{"compound": "ScPb2TaO6 (scandium lead tantalum oxide)", "space_group": "Amm2", "system": "biaxial ε∥ = -1%, (001) plane", "method": "GGA-PBE", "largest Pb–ligand distance in the first coordination shell [angstrom]": 2.469, "perpendicular strain ε⊥ along the (001) normal [%]": 0.779}
{"compound": "Li2In3Sn2Pb intermetallic", "space_group": "Pmmm", "method": "GGA-PBE", "largest Pb–ligand distance in the first coordination shell [angstrom]": 3.357}
{"compound": "SrPbZr2O6", "space_group": "Pmm2", "system": "-3.6% uniaxial strain along [010]", "method": "GGA-PBE", "largest Pb–ligand distance in the first coordination shell [angstrom]": 2.517, "average strain perpendicular to the loading direction [%]": 1.589}
{"compound": "SnGe6Pb", "space_group": "Pm", "system": "biaxial ε∥ = +1%, (100) plane", "method": "GGA-PBE", "largest Pb–ligand distance in the first coordination shell [angstrom]": 2.771, "perpendicular strain ε⊥ along the (100) normal [%]": -0.471}
{"compound": "Pb3Zr2TiO9 (lead zirconium titanium oxide)", "space_group": "Amm2", "system": "biaxial ε∥ = -1.5%, (100) plane", "method": "r²SCAN", "largest Pb–ligand distance in the first coordination shell [angstrom]": 2.757, "perpendicular strain ε⊥ along the (100) normal [%]": 1.224}
{"compound": "Pb2LaNbO6 (lead lanthanum niobium oxide)", "space_group": "Pmm2", "system": "uniaxial [001] strain of -3%", "method": "GGA-PBEsol", "largest Pb–ligand distance in the first coordination shell [angstrom]": 2.780, "average strain perpendicular to the loading direction [%]": 0.693}
{"compound": "PbSe", "space_group": "Cmcm", "system": "-1.2% uniaxial strain along [100]", "method": "rev-vdW-DF2", "largest Pb–ligand distance in the first coordination shell [angstrom]": 3.091, "average strain perpendicular to the loading direction [%]": 0.341}
{"compound": "PbCdS2 (lead cadmium sulfide)", "space_group": "Cm", "system": "under an applied pressure of 1 GPa", "method": "r2SCAN+rVV10", "largest Pb–ligand distance in the first coordination shell [angstrom]": 2.894, "ΔV/V0 [%]": -2.283}
{"compound": "SrPbTi2O6 (strontium lead titanium oxide)", "space_group": "Pmm2", "system": "biaxial ε∥ = +1.6%, (100) plane", "method": "GGA-PBEsol", "largest Pb–ligand distance in the first coordination shell [angstrom]": 2.550, "perpendicular strain ε⊥ along the (100) normal [%]": -1.022}
{"compound": "PbGa2O4 (lead gallium oxide)", "space_group": "Cc", "system": "biaxial ε∥ = -1.5%, (001) plane", "method": "GGA-PBE", "largest Pb–ligand distance in the first coordination shell [angstrom]": 2.431, "perpendicular strain ε⊥ along the (001) normal [%]": 1.010}
{"compound": "Mo6PbSe4S4", "space_group": "P-1", "system": "-0.5% biaxial strain in the (001) plane", "method": "GGA-PBE", "largest Pb–ligand distance in the first coordination shell [angstrom]": 3.286, "perpendicular strain ε⊥ along the (001) normal [%]": 0.428}
{"compound": "Pb3CdSn2S6 (lead cadmium tin sulfide)", "space_group": "Cmmm", "system": "biaxial ε∥ = +1.5%, (100) plane", "method": "r²SCAN", "largest Pb–ligand distance in the first coordination shell [angstrom]": 3.327, "perpendicular strain ε⊥ along the (100) normal [%]": -0.420}
{"compound": "HgPb2Sn intermetallic", "space_group": "Cm", "system": "under an applied pressure of 4.5 GPa", "method": "GGA-PBEsol", "largest Pb–ligand distance in the first coordination shell [angstrom]": 3.448, "ΔV/V0 [%]": -7.315}
{"compound": "PbTeO3", "space_group": "P21/m", "system": "uniaxial [010] strain of +2%", "method": "r²SCAN", "largest Pb–ligand distance in the first coordination shell [angstrom]": 2.712, "average strain perpendicular to the loading direction [%]": -0.727}
{"compound": "scrutinyite (PbO2)", "system": "biaxial ε∥ = +2%, (100) plane", "method": "GGA-PBEsol", "largest Pb–ligand distance in the first coordination shell [angstrom]": 2.235, "perpendicular strain ε⊥ along the (100) normal [%]": -2.393}
{"compound": "SrPbNd4O8 (strontium lead neodymium oxide)", "space_group": "Amm2", "method": "GGA-PBE", "largest Pb–ligand distance in the first coordination shell [angstrom]": 2.394}
{"compound": "PbAl2ZrO6 (lead aluminum zirconium oxide)", "space_group": "Imm2", "method": "GGA-PBEsol", "largest Pb–ligand distance in the first coordination shell [angstrom]": 2.535}
{"compound": "Cd4Pb4S7Se", "space_group": "Cm", "system": "uniaxial [001] strain of -1.2%", "method": "GGA-PBEsol", "largest Pb–ligand distance in the first coordination shell [angstrom]": 3.154, "average strain perpendicular to the loading direction [%]": 0.274}